We ran optB88-vdW//r2SCAN+rVV10 on the reaction O-H* + HfCp(OMe)3 → O-Hf(C5H5)(OMe)2* + MeOH (HfCp(OMe)3 = (cyclopentadienyl)trimethoxohafnium) at a full inhibitor layer of acetic acid (bound by AcOH + OH* → C2H3O2* + H2O; 3.4 per nm²), less one molecule per cell, on a-SiO2 with a surface OH coverage of 4.1 per nm² (1.45 nm² of surface per supercell) (remark: not checked against measurements; one patch of a glass that a learned potential made; the slab has a lower form) and found that its transition-state energy (relative to the separated reactants) is -0.86 eV, its activation barrier (from the adsorbed state) is 0.42 eV, its shift of the transition-state energy by the inhibitor (inhibited less uninhibited surface, each at its best site) is 0.41 eV, its reaction energy (from the separated reactants to the adsorbed products) is -1.49 eV and its reaction energy (from the separated reactants to the separated products) is -0.89 eV.
When migration of the Na interstitial in 3C-SiC (path: the lowest for long-range travel, charge +1) is calculated with HSE06 (remark: not checked against measurements), the migration barrier is 1.97 eV, the migration volume (positive if pressure raises the barrier) is 0.9 Å³, the slope of the migration barrier with tensile biaxial strain in the (001) plane is -17 meV/%, the slope of the migration barrier with tensile strain under uniaxial stress along [110] (minimum over orientations) is -87 meV/% and the slope of the migration barrier with tensile strain under uniaxial stress along [110] (maximum over orientations) is 69 meV/%.
When a Ga atom (neighbours O at 1.81, 1.85 and 1.94 Å; nearest metal Zn at 2.99 Å; 1.82 Å from the defect) with the most spin in its sphere at an O vacancy (charge +1; the missing O was bonded to 1 In, 1 Ga and 2 Zn; nearest metals Ga at 1.8 Å, Zn at 2.1 Å, Zn at 2.5 Å, In at 2.6 Å and Ga at 3.5 Å) in amorphous InGaZnO4 (cooled at 3 K/ps) is calculated with r2SCAN (remark: a learned potential made the glass; it may ionize in a larger cell; this form is never the stable one in HSE06), the net s spin on the atom (in its PAW sphere) is 0.070 electrons, the net p spin on the atom (in its PAW sphere) is 0.075 electrons and the net d spin on the atom (in its PAW sphere) is 0.011 electrons.
We ran LC-ωPBE-D3(BJ)/SMD//B3LYP-D4 on Si(SiH3)(OH)2-SiH3 + H2O (F⁻-assisted aqueous Si–Si cleavage, Si cluster model) (microsolvated by 3 extra waters, 1 mol/L etchant, associative route) (remark: this method missed its lab check) and found that its Gibbs energy of the product complex relative to the separated reactants (25 °C) is -90.0 kJ/mol.
We ran RPBE//rev-vdW-DF2 on the reaction AlHCl* → AlH* + Cl* on Al-terminated γ-TiAl(110) (remark: this method puts whole depositions too far uphill) and found that its reaction energy (each species adsorbed separately) is 0.27 eV.
When the gas-phase reaction Rh(CO)3 → Rh(CO)2 + CO is calculated with a collision-limit estimate on ωB97M-V//PBE0-D3(BJ) (remark: not checked against measurements), the log10 of an upper bound on the high-pressure rate constant in s⁻¹ (200 °C) is 4.0, the log10 of an upper bound on the high-pressure rate constant in s⁻¹ (300 °C) is 6.3 and the log10 of an upper bound on the high-pressure rate constant in s⁻¹ (400 °C) is 8.0.
When the gas-phase reaction Ge(OiPr)2 → GeH(OiPr) + Me2CO is calculated with CCSD(T)//PBE0-D3(BJ) (remark: not checked against measurements; the saddle lies below the separated products), the activation enthalpy at 298 K (one step) is 135.3 kJ/mol.
We ran r2SCAN on W (space group Im-3m) ([111] compression with full transverse and shear relaxation) (remark: not checked against measurements; approximate; only a few wavevectors were tested) and found that its true stress at the first instability (an elastic one) is 164.0 GPa and its engineering compressive strain at the first instability is 17.5 %.
We ran transition-state theory on ωB97M-V//r2SCAN+rVV10 with a CCSD(T) cluster correction on the reaction H* + H* → H2(g) (recombinative desorption) at the two atoms of one dimer (Si-H and Ge-H) on Si(001)-(2×1):Cl surface, apart from the reacting sites (slab model with a 2.36 nm² lateral cell) (remark: r2SCAN+rVV10 missed its lab check on barriers; a higher saddle may lie on the way; other bonds change too; the surface rearranged as it relaxed) and found that its log10 of the rate constant of crossing the barrier in s⁻¹ (400 °C) is -4.8, its log10 of the rate constant of crossing the barrier in s⁻¹ (600 °C) is -0.6, its log10 of the rate constant of crossing the barrier in s⁻¹ (800 °C) is 2.1 and its log10 of the rate constant of crossing the barrier in s⁻¹ (1000 °C) is 3.9.
We ran r2SCAN+rVV10 on an N atom (bonded to 3 Si) of intact adsorbed trisilylamine on bare C54-phase TiSi2(001) (adsorbate coverage of 0.64 per nm²) (remark: the thin slab distorts; the surface is metastable, as it has a lower form; at best metastable, as a reacted form is lower; a bond of the surface opens) and found that its shortest bond length N-Si is 1.71 Å, its longest bond length N-Si is 1.80 Å and its height above the adsorbate-free surface's top heavy atom is 2.8 Å.
We ran r2SCAN+rVV10 on SiMe3(NHSiMe3) adsorbed on Ru(0001), with a quarter layer of O in hcp hollows (2×2) (molecular adsorption, coverage 0.99 nm⁻²) and found that its shortest bond from adsorbate H to surface Ru is 2.03 Å, its largest change in C-H bond length on adsorption is 0.027 Å and its largest change in Si-C bond length on adsorption is 0.025 Å.
We ran ωB97M-V//ωB97X-D3(BJ) on gaseous Ni(EtCp)(OH)⁺ (cation of: (ethylcyclopentadienyl)(hydroxo)nickel) (remark: spin-contaminated) and found that its ground-state spin multiplicity is 2.